Computed values

compound & symmetry & case & method & remark & result \\
\hline
tetragonal Al$_2$SiS & I$\bar{4}$2d, tetragonal & uniaxial strain ε = -1% along [100] & PET-MAD-S 1.6 (machine-learned potential) & - & E$_{strained}$ − E$_{unstrained}$ 0.402 meV per atom; σ (uniaxial, tension positive) -0.563 GPa \\
tetragonal cadmium tin selenide Cd$_3$SnSe$_4$ & I$\bar{4}$2m, tetragonal & uniaxial ε_[100] = +2%, ε$_⊥$ = 0 & MACE-MPA-0 (machine-learned potential) & - & E$_{strained}$ − E$_{unstrained}$ 1.700 meV per atom; σ (uniaxial, tension positive) 0.841 GPa \\
α-cristobalite germanium dioxide & - & (110)-plane biaxial strain: +2% & BLYP & - & E$_{strained}$ − E$_{unstrained}$ 1.261 meV per atom; mean in-plane stress σ$_∥$ (positive = tensile) 0.825 GPa \\
rhombohedral sodium lead mercury chloride Na$_2$PbHgCl$_6$ & R3, rhombohedral & uniaxial strain ε = -0.75% along [1$\bar{1}$00] & r2SCAN meta-GGA & - & E$_{strained}$ − E$_{unstrained}$ 0.094 meV per atom; σ (uniaxial, tension positive) -0.147 GPa \\
monoclinic aluminum selenide Al$_2$Se$_5$ & C2/m, monoclinic & uniaxial strain ε = -2% along [010] & SCAN+rVV10 & - & E$_{strained}$ − E$_{unstrained}$ 3.072 meV per atom; σ (uniaxial, tension positive) -1.947 GPa \\
orthorhombic Cu$_2$GeSSe$_2$ & Cmc2$_1$, orthorhombic & (010)-plane biaxial strain: +1.2% & MACE-MPA-0 (machine-learned potential) & - & E$_{strained}$ − E$_{unstrained}$ 1.847 meV per atom; mean in-plane stress σ$_∥$ (positive = tensile) 1.162 GPa \\
monoclinic ordered Sr$_2$Cd$_{0.5}$Hg$_{0.5}$As$_2$ & Cm, monoclinic & (001)-plane biaxial strain: +1% & vdW-DF2 & - & E$_{strained}$ − E$_{unstrained}$ 1.242 meV per atom; mean in-plane stress σ$_∥$ (positive = tensile) 0.658 GPa \\
trigonal ordered MoS$_{0.25}$Te$_{1.75}$ & P3m1, trigonal & uniaxial strain ε = -1% along [0001] & DFT-LDA & - & E$_{strained}$ − E$_{unstrained}$ 0.555 meV per atom; σ (uniaxial, tension positive) -0.600 GPa \\
tetragonal strontium cadmium bismuth fluoride SrCdBiF & P4/nmm, tetragonal & uniaxial strain ε = +2% along [110] & DFT (PBEsol) & - & E$_{strained}$ − E$_{unstrained}$ 1.209 meV per atom; σ (uniaxial, tension positive) 0.800 GPa \\
tetragonal ordered Sc$_{0.5}$Al$_{0.5}$N & P$\bar{4}$m2, tetragonal & (110)-plane biaxial strain: -1% & DFT (PBEsol) & - & E$_{strained}$ − E$_{unstrained}$ 1.293 meV per atom; mean in-plane stress σ$_∥$ (positive = tensile) -1.646 GPa \\
β′-molybdenum trioxide & - & under +6.75% shear between [010] and [001] & r2SCAN meta-GGA & - & E$_{strained}$ − E$_{unstrained}$ 5.656 meV per atom; σ$_{shear}$ 1.785 GPa \\
rhombohedral ordered Cd$_{0.6}$Hg$_{0.4}$Se$_{0.2}$Te$_{0.8}$ & R3m, rhombohedral & -2.4% biaxial strain parallel to (10$\bar{1}$0), zero out-of-plane strain & DFT (PBEsol) & - & E$_{strained}$ − E$_{unstrained}$ 12.14 meV per atom; mean in-plane stress σ$_∥$ (positive = tensile) -2.580 GPa \\
tetragonal ordered GaP$_{0.2}$As$_{0.8}$ & I$\bar{4}$m2, tetragonal & (001)-plane biaxial strain: -1.6% & TM & doubtful: the cell may not be fully relaxed & E$_{strained}$ − E$_{unstrained}$ 2.492 meV per atom; mean in-plane stress σ$_∥$ (positive = tensile) -2.092 GPa \\
tetragonal molybdenum monoboride & - & under +1.5% shear between [110] and [001] & MACE-MPA-0 (machine-learned potential) & - & E$_{strained}$ − E$_{unstrained}$ 1.757 meV per atom; σ$_{shear}$ 3.608 GPa \\
YSc2InN4 & P4mm & +2.25% biaxial strain in the (001) plane & PET-OMAD-S+D3(BJ) (machine-learned potential) & - & E$_{strained}$ − E$_{unstrained}$ 13.93 meV per atom; mean in-plane stress σ$_∥$ (positive = tensile) 7.743 GPa \\
rhombohedral AlGaB$_3$N$_5$ & R3m, rhombohedral & (0001)-plane biaxial strain: +1.5% & SevenNet-l3i5 (machine-learned potential) & - & E$_{strained}$ − E$_{unstrained}$ 6.602 meV per atom; mean in-plane stress σ$_∥$ (positive = tensile) 8.588 GPa \\